Calculated properties

Mg solute at the Σ9 (111)/(-1-15)[1-10] asymmetric tilt GB in fcc Cu, most compressed Cu substitutional site, solute coverage 1/1.00 nm⁻²
functional: r²SCAN
remark: this method missed its lab check
solute segregation energy, referenced to a substitutional site in bulk Cu (negative values favour segregation): 0.27 eV